- trigonal Pb<sub>6</sub>SeS<sub>2</sub>Te<sub>3</sub> (#157): DFT (PBEsol) softest optical mode frequency at q = 0 (negative if unstable) -39.43 cm⁻¹
- trigonal Ge<sub>2</sub>Sc<sub>2</sub>Te<sub>5</sub> (#164), biaxial ε<sub>∥</sub> = -2.4%, (0001) plane: rVV10 softest optical mode frequency at q = 0 (negative if unstable) 34.66 cm⁻¹
- orthorhombic Al<sub>4</sub>As<sub>3</sub>Sb (#25): GFN1-xTB (tight binding) softest optical mode frequency at q = 0 (negative if unstable) -32.76 cm⁻¹
- orthorhombic GeSi<sub>7</sub> (#35), under an applied pressure of 3 GPa: PET-OMAD-S (machine-learned potential) softest optical mode frequency at q = 0 (negative if unstable) 89.32 cm⁻¹
- AlGaIn₂O₆ (P6̄m2, hexagonal), under biaxial strain of +2.4% in the (0001) plane: DFT (PBEsol) softest optical mode frequency at q = 0 (negative if unstable) 88.24 cm⁻¹, average electronic part of the relative permittivity 4.336, mean long-wavelength refractive index 2.082
- tetragonal YNaAsBr (#123), biaxially strained by -3% in the (001) plane, cell otherwise fixed: CHGNet 0.3.0 (machine-learned potential) softest optical mode frequency at q = 0 (negative if unstable) 42.73 cm⁻¹
- chalcopyrite copper aluminum ditelluride: DFT (PBE) softest optical mode frequency at q = 0 (negative if unstable) 57.35 cm⁻¹
- MgCu2 (Fd-3m), at 20 GPa: DFT (PBEsol) softest optical mode frequency at q = 0 (negative if unstable) 108.8 cm⁻¹
- GaIn2PAs2 (P3m1): DFT (PBEsol) softest optical mode frequency at q = 0 (negative if unstable) 41.47 cm⁻¹
- tetragonal GaIn<sub>5</sub>P<sub>6</sub> (#115): PET-MAD-S 1.6+D3(BJ) (machine-learned potential) softest optical mode frequency at q = 0 (negative if unstable) 48.50 cm⁻¹
- LaBiAl2O6 (R32): DFT (PBEsol) softest optical mode frequency at q = 0 (negative if unstable) -83.78 cm⁻¹
- trigonal Zr<sub>3</sub>Sr<sub>2</sub>BaO<sub>9</sub> (#164): DFT (PBE) softest optical mode frequency at q = 0 (negative if unstable) -124.3 cm⁻¹
- ZnSiO3 (R32): SevenNet-0 (machine-learned potential) softest optical mode frequency at q = 0 (negative if unstable) 72.97 cm⁻¹
- hexagonal Ga<sub>2</sub>La (#191): DFT (PBEsol) softest optical mode frequency at q = 0 (negative if unstable) 61.60 cm⁻¹
- CsCl-type AlSc, biaxial ε<sub>∥</sub> = +1.5%, (111) plane: PET-OMAD-S (machine-learned potential) softest optical mode frequency at q = 0 (negative if unstable) 273.9 cm⁻¹
- hexagonal lead manganite (PbMnO<sub>3</sub>) (#194): DFT (r2SCAN) softest optical mode frequency at q = 0 (negative if unstable) -76.63 cm⁻¹
- CuAu-ordered InGaP2 (P-4m2): DFT (PBEsol) softest optical mode frequency at q = 0 (negative if unstable) 79.11 cm⁻¹
- rhombohedral bismuth antimonide (BiSb) (#160): vdW-DF-C09 softest optical mode frequency at q = 0 (negative if unstable) 84.48 cm⁻¹
- antiperovskite InY<sub>3</sub>C, biaxial ε<sub>∥</sub> = -1.2%, (110) plane: DFT (PBEsol) softest optical mode frequency at q = 0 (negative if unstable) 97.05 cm⁻¹
- rhombohedral indium(III) sulfide (In<sub>2</sub>S<sub>3</sub>) (#166), biaxial ε<sub>∥</sub> = +1.5%, (0001) plane: PBE+D3(BJ) softest optical mode frequency at q = 0 (negative if unstable) -91.22 cm⁻¹
- trigonal AlIn<sub>2</sub>SbAs<sub>2</sub> (#156), biaxially strained by +1.6% in the (0001) plane, cell otherwise fixed: DFT (PBEsol) softest optical mode frequency at q = 0 (negative if unstable) 31.54 cm⁻¹
- LuScAl2O6 (I-42m): DFT (r2SCAN) softest optical mode frequency at q = 0 (negative if unstable) -252.7 cm⁻¹
- L10 NiFe (P4/mmm), -3% biaxial strain in the (001) plane: EAM (force field) softest optical mode frequency at q = 0 (negative if unstable) 347.4 cm⁻¹
- tetragonal SnSiGe<sub>2</sub> (#115): DFT (PBEsol) softest optical mode frequency at q = 0 (negative if unstable) 42.61 cm⁻¹
- rock-salt LaAs (Fm-3m), -2.4% biaxial strain in the (001) plane: DFT (PBE) softest optical mode frequency at q = 0 (negative if unstable) 99.77 cm⁻¹
- GeSi3O8 (Cmmm), +0.8% biaxial strain in the (001) plane: DFT (PBEsol) softest optical mode frequency at q = 0 (negative if unstable) 204.0 cm⁻¹, average electronic part of the relative permittivity 3.682, mean long-wavelength refractive index 1.919
- orthorhombic Ga<sub>2</sub>InAs<sub>3</sub> (#44), +1.5% uniaxial deformation along [001]: DFT (PBE) softest optical mode frequency at q = 0 (negative if unstable) 58.68 cm⁻¹
- vanadium disulfide (VS<sub>2</sub>), sheet, +0.75% in-plane uniaxial strain perpendicular to the shortest lattice vector: DFT (LDA) softest optical mode frequency at q = 0 (negative if unstable) 250.9 cm⁻¹
- W2CGe (R-3m): PET-OMAD-S (machine-learned potential) (remark: doubtful: it relaxed to a cell whose proportions differ from the given one's by over 8%) softest optical mode frequency at q = 0 (negative if unstable) 66.38 cm⁻¹
- monoclinic VSnN<sub>2</sub>F<sub>2</sub> (#6): PET-OMat-S (machine-learned potential) softest optical mode frequency at q = 0 (negative if unstable) 112.8 cm⁻¹
- rhombohedral BiCsF<sub>4</sub> (#166): DFT (LDA) softest optical mode frequency at q = 0 (negative if unstable) 45.55 cm⁻¹
- tetragonal BiYO<sub>2</sub>Te (#107): MACE-MPA-0 (machine-learned potential) softest optical mode frequency at q = 0 (negative if unstable) 55.00 cm⁻¹